First-principles data

Formula  Method  Remark  Energy of N in the substitutional position above its ground-state configuration there [eV]  Relative energy of interstitial N, referenced to the most stable N state there [eV]
N diffusion along the Σ9 (221)[1-10] symmetric tilt grain boundary in bcc Mo  RPBE  the same calculation in r2SCAN missed its lab check  0.43  0.00